First-principles data

At the ωB97X-D3(BJ) level, gaseous AlCl3(SMe2) (name: trichloro(dimethyl sulfide)aluminium) shows a shortest Al-Cl distance (center to ligand) of 2.105 Å, a longest Al-Cl distance (center to ligand) of 2.115 Å, a Al-S distance of 2.364 Å, a smallest Cl-Al-Cl angle of 115 degrees, a largest Cl-Al-Cl angle of 119 degrees and a smallest Cl-Al-S angle of 101 degrees.